* Ca3Pd4Ga7 (C2/m): r2SCAN meta-GGA width of the photon-energy range with hyperbolic dispersion 0.00 eV, mean imaginary part of the interband dielectric function from 800 to 2500 nm 51
* Ba3Ca12Mg (P4/mmm): r2SCAN meta-GGA width of the photon-energy range with hyperbolic dispersion 0.00 eV, mean imaginary part of the interband dielectric function from 800 to 2500 nm 29